Within HSE06 at r2SCAN's lattice, a complex of Ge on a lattice site and Li at an interstitial site in diamond cubic Si (Fd-3m) (charge +1, C3v symmetry) is found to have a Li-Ge bond distance at the defect in the 64-site cell with one k-point of 2.436 angstrom.